DFT-r2SCAN run on SrCu6Ga4 (space group P-6m2) finished: worst-axis resistivity scaling figure of merit ρ0 × λ = 14.4 ×10⁻¹⁶ Ω m²
DFT-HSE06 run on LaSbSe (space group Imm2) finished: calculated band gap = 0.00 eV